Formula	Space group	Case	experimental value	Theory	Remark	Formation enthalpy [eV/atom]
In3GaAs2Sb2	Pmm2, orthorhombic	-	-	PBE+D3(BJ)	doubtful: it includes the strain energy of another functional's geometry	-0.11
Na3Ba3BiP2	P-6, hexagonal	-	-	DFT-PBEsol	-	-0.78
Bi2Sb2Se3Te3	Pm, monoclinic	-	-	PBEsol+D3	-	-0.25
SnSi5	P2/m	-	-	DFT-PBEsol	-	0.08
Hg2ZnS3	Imm2	-	-	DFT-PBEsol	doubtful: it includes the strain energy of another functional's geometry	-0.37
Ba2SrCdGe4Si	Cm, monoclinic	-	-	PET-MAD-S 1.6 (machine-learned potential)	-	-0.50
HgGaAlO4	R3m	-	-	DFT (LDA)	doubtful: it includes the strain energy of another functional's geometry	-2.00
GaAlN2	Cm, monoclinic	-	-	MACE-MPA-0+D3(BJ) (machine-learned potential)	-	-1.09
NbWS2Se2	Cm, monoclinic	-	-	r2SCAN+D3(BJ)	-	-0.96
SiP2O7	P21/c, monoclinic	-	-	DFT-PBE	doubtful: it includes the strain energy of another functional's geometry	-2.11
In2Ga2AsN3	Fmm2, orthorhombic	-	-	PET-OMAD-S (machine-learned potential)	-	-0.10
Fe5Co2PtNi2	P4mm, tetragonal	-	-	SevenNet-0 (machine-learned potential)	-	-0.06
Ge3Si2	Cm, monoclinic	-	-	DFT-PBE	doubtful: it includes the strain energy of another functional's geometry	0.03
ZnGeN2	R3m, rhombohedral	-	-	PBE+D3	doubtful: it includes the strain energy of another functional's geometry	-0.17
wurtzite BeO	P63mc, hexagonal	-	formation enthalpy -610.9 kJ/mol (hexagonal, 293 K)	MACE-MPA-0 (machine-learned potential)	-	-2.88
HfZrS2Se2	Cm, monoclinic	2D form, 1 monolayer	-	optB88-vdW	-	-1.52
PdNiGeSi	Pmc21, orthorhombic	-	-	MACE-MPA-0 (machine-learned potential)	-	-0.43
beta-InSe	-	2D form, 1 monolayer	-	r2SCAN+D3(BJ)	doubtful: it includes the strain energy of another functional's geometry	-0.61
InGaSb2	P3m1, trigonal	-	-	DFT-PBEsol	-	-0.07
TiTaCN	R3m, rhombohedral	-	-	SevenNet-0 (machine-learned potential)	-	-1.16
CdGa2S4	Ama2, orthorhombic	-	-	DFT-r2SCAN	-	-0.79
double perovskite Cs2AgInBr6	Fm-3m	-	-	DFT-PBEsol	-	-1.29
rutile VO2	P42/mnm	-	formation enthalpy -713 kJ/mol, or -2.46 eV/atom (tetragonal)	revPBE	doubtful: it includes the strain energy of another functional's geometry	-2.28
CrSiS3	-	sheet	-	rSCAN	not the ground state; doubtful: it includes the strain energy of another functional's geometry	-0.81